Calculations on Ta2WSn (Ama2) with GGA-PBEsol yield a formation enthalpy of -0.03 eV/atom. With r²SCAN, we obtain for barium replacing rubidium in RbKCd2As2 (P4mm) (sublattice concentration 1/4) a lattice parameter a of 4.696 Å, a unit-cell edge length c of 7.861 Å, an average bond length at the dopant site (9 nearest neighbors) of 3.493 Å and a relative change in volume per atom of 0.356 %. Calculations on Zr3Ta2Ti3Si8 (Pm) with r²SCAN yield a D(E) averaged from about 0.4 eV below to about 0.4 eV above E_F of 0.453 states/eV per atom. Calculations on lanthanum replacing barium (6-fold site) in Ba4RhO6 (I4/mmm) (sublattice concentration 1/12) with GGA-PBEsol yield an energy of substitution of -2.27 eV.